ωB97M-V/C-PCM//B3LYP-D4 with no outer waters run on half-reaction [GeF2(OH)3]⁻(aq) + 2 H⁺(aq) + 2 e⁻ → [GeF2(OH)]⁻(aq) + 2 H2O (remark: the same calculation in ωB97M-V/SMD missed its lab check) finished: standard reduction potential vs SHE = -0.16 V
PBE0-D3(BJ)/SMD//B3LYP-D4 with no outer waters and a literature proton hydration energy run on aqueous half-reaction [Ti(NH3)(H2O)6]⁴⁺ + e⁻ ⇌ [Ti(NH3)(H2O)5]³⁺ + H2O (remark: the same calculation in ωB97M-V/SMD missed its lab check; the method's mean absolute error on like measurements is 0.38 V) finished: standard reduction potential vs SHE = 2.19 V